When O vacancy with added H near the amorphous La2O3/amorphous HfO2 interface (0.5 Å into the a-HfO2 from interface 1) is calculated with HSE06 (remark: one site in one model; not checked against measurements), the binding energy (positive if bound) relative to interstitial H 3.5 Å into the amorphous HfO2 (Fermi level at the CBM of amorphous La2O3) is -0.68 eV.